Calculated properties

compound  space group  system  theory  remark  result
MgZnSe2  P-4m2  In replacing Mg (In_Mg), ordered phase of the alloy  r²SCAN+rVV10 with HSE06 band edges  a further charge may be stable; this method missed its lab check  highest stable defect charge state 1 e; lowest thermodynamically stable charge state 0.00 e
Mg3CdTe4  P-43m  In replacing Cd (In_Cd), ordered phase of the alloy  DD-RSH-CAM  this method missed its lab check  highest stable defect charge state 1 e; lowest thermodynamically stable charge state -1 e
InAl3As4  P-43m  Au replacing In (Au_In), ordered phase of the alloy  DD-RSH-CAM  a lower state may be missing  highest stable defect charge state 1 e
Si2CN4  Aea2  Na replacing Si (Na_Si)  HSE06  a further charge may be stable  highest stable defect charge state 3 e; lowest thermodynamically stable charge state -3 e